r2SCAN ΔSCF predicts that an In atom (with a share of the trapped electrons; neighbours O at 2.19, 2.33, 2.37 and 2.40 Å; nearest metal Zn at 2.68 Å; 2.04 Å from the defect) at an O vacancy holding one H (charge -1; as H on metal; the missing O was bonded to 1 In, 1 Ga and 2 Zn; nearest metals Ga at 2.0 Å, In at 2.1 Å, Zn at 2.3 Å, Zn at 2.4 Å and In at 3.6 Å) in amorphous InGaZnO4 (remark: not checked against measurements; a learned potential made the glass; it may ionize in a larger cell; metals trap two of the electrons, and in HSE06 such forms are almost never as stable as charge +1; without the cell's charged background, about 0.2 eV higher per unit of positive charge) has an In 3d BE shift vs. mean In BE of the defect-free film of -0.40 eV. HSE06 ΔSCF on r2SCAN geometries gives an In atom (with a share of the trapped electrons; neighbours O at 2.14, 2.19, 2.31 and 2.33 Å; nearest metal Zn at 2.87 Å; 5.55 Å from the defect) at interstitial H (charge -1; as a hydroxyl; nearest metals Zn at 2.4 Å, Zn at 2.5 Å, In at 2.6 Å, In at 2.6 Å and In at 2.8 Å) in amorphous In-Zn oxide (In:Zn = 1:2) (remark: not checked against measurements; a learned potential made the glass; it may ionize in a larger cell; metals trap two of the electrons, and in HSE06 such forms are almost never as stable as charge +1; includes a lasting rearrangement of the glass; without the cell's charged background, about 0.2 eV higher per unit of positive charge) an In 3d BE shift vs. mean In BE of the defect-free film of -0.56 eV.